formula, space group, system, functional, remark, distance between the Ta-Al neighbours that the load stretches most (at 17.5% tensile strain) [Å], distance between the Ta-Al neighbours that the load stretches most (at 20% tensile strain) [Å], distance between the Ta-Al neighbours that the load stretches most (at 22.5% tensile strain) [Å], distance between the Ta-Al neighbours that the load stretches most (at 25% tensile strain) [Å], distance between the Ta-Al neighbours that the load stretches most (at 27.5% tensile strain) [Å], distance between the Ta-Al neighbours that the load stretches most (at 30% tensile strain) [Å]
TaAl3, I4/mmm, "D022 structure, under a constant hydrostatic pressure of 8 GPa, in tension along [001], other stresses relaxed, stress and strain counted from the hydrostatic state", r²SCAN, past the first instability in r2SCAN, 3.072, 3.112, 3.153, 3.193, 3.235, 3.277